According to rev-vdW-DF2, the band of the O-H stretch of hydrogen-bonded OH bonded to Si (the lower in wavenumber of 2 such; one mode per cell) at the reacting site after the step O-H* + RuCpEt(CO)2 → O-Ru(C5H5)(CO)2* + C2H6 on (101) surface of α-cristobalite SiO₂ with 4.9 Q³ silanols/nm² (1.6 nm² cell) (remark: the product may have lower forms) has a mean length of the stretching bonds of 0.993 Å.

At the DFT-PBEsol level, the band of the antisymmetric N-C stretch of CH3 bonded to N (2 modes per cell) at the reacting site after the step Si-H* + HfCp(NMe2)3 → Si-Hf(C5H5)(NMe2)2* + HNMe2 on (2×1)-reconstructed Si(100) surface with each dimer atom capped by a single H (1.2 nm² cell) (remark: the product may have lower forms) shows a mean length of the stretching bonds of 1.443 Å.

According to r2SCAN+rVV10, the band of the antisymmetric Si-N stretch of N bonded to Hf and two Si (one mode per cell) at the reacting site after the step N-H* + N-HfCl3* → (N)2HfCl2* + HCl (earlier: HfCl4 binds at N-H and loses Cl as HCl) on (0001) face of beta-Si₃N₄ carrying 6.0 NH₂ sites and 6.0 NH sites per nm² (1.5 nm² cell) (remark: the product may have lower forms) has a mean length of the stretching bonds of 1.685 Å and a Cartesian force constant between the bond's two atoms (along the bond) of 21.6 eV/Å².

According to DFT-PBEsol, the band of the O-H stretch of hydrogen-bonded OH bonded to two Hf (the higher in wavenumber of 2 such; one mode per cell) at the reacting site after the step O-H* + Si2Cl6 → O-Si(SiCl3)Cl2* + HCl (SiCl3 = trichlorosilyl) on hydroxylated monoclinic HfO₂(1̄11) slab carrying 2.3 bridging and 2.3 terminal OH groups per square nanometer (1.3 nm² cell) (remark: the product may have lower forms) has a mean length of the stretching bonds of 1.001 Å.